Computed values

bare Co(0001), reaction Cl* + SiH3* → SiH3Cl (ligand's removal by a reducing agent's fragment; following SiH3Cl → SiH3* + Cl*; the grafted Si is bonded to three Co of the surface), 0.84 nm² cell
functional: RPBE//r2SCAN+rVV10
remark: not checked against measurements
reaction energy to the separated products: 1.20 eV